Simulation summary

Co4IrNb in F-43m / hybrid DFT (HSE06) / net magnetic moment μ 1.32 Bohr magnetons per atom